| Formula | Symmetry | Theory | ΔHf [eV/atom] |
|---|---|---|---|
| LiPtSi4 | I4/mcm | r2SCAN meta-GGA | -0.1 |